rock-salt magnesia, +4.5% equibiaxial strain in (111), other strain components zero by PBEsol → softest optical mode frequency at q = 0 (negative if unstable) 308.9 1/cm, mean electronic dielectric constant ε_∞ 3.300, static refractive index n(0) averaged over directions 1.817, extraordinary minus ordinary refractive index -0.017; vs expt.: unstrained MgO (Fm-3m): electronic permittivity = 3 (square of refractive index), refractive index = 1.74 (mean index)
rutile vanadium(IV) oxide in P4₂/mnm, #136 by PBE → softest optical mode frequency at q = 0 (negative if unstable) -265.3 1/cm
CdMnSe₂ in P3m1, #156 by SevenNet-0 (machine-learned potential) → softest optical mode frequency at q = 0 (negative if unstable) 45.12 1/cm
Sc₂InGa₃N₆ in Cm, #8 by MACE-MPA-0 (machine-learned potential) → softest optical mode frequency at q = 0 (negative if unstable) -111.2 1/cm
Cd₄TeS₃ in P4̄3m, #215, +0.8% uniaxial strain parallel to [111] by Stillinger-Weber (force field) → softest optical mode frequency at q = 0 (negative if unstable) 102.5 1/cm
Na2LiFeF6 in P-3m1 by PBE → softest optical mode frequency at q = 0 (negative if unstable) -116.9 1/cm
ZrHfO₄ in P4̄m2, #115 by PET-MAD-S 1.6 (machine-learned potential) → softest optical mode frequency at q = 0 (negative if unstable) 64.04 1/cm
In₃AlO₆ in R3, #146, -3.6% equibiaxial strain in (0001), other strain components zero by PBEsol → softest optical mode frequency at q = 0 (negative if unstable) 139.8 1/cm
In2GaAlSb4 in P3m1 by PBEsol → softest optical mode frequency at q = 0 (negative if unstable) 27.60 1/cm
RuTiO4 in Cmmm by PBE → softest optical mode frequency at q = 0 (negative if unstable) -100.2 1/cm
Ga2TeSe in R3m, -3.6% biaxial strain in the (0001) plane by PET-OMAD-S+D3(BJ) (machine-learned potential) → softest optical mode frequency at q = 0 (negative if unstable) 43.19 1/cm
HgZnSeTe in R3m, +1% uniaxial strain along [11-20] by Stillinger-Weber (force field) → softest optical mode frequency at q = 0 (negative if unstable) 56.27 1/cm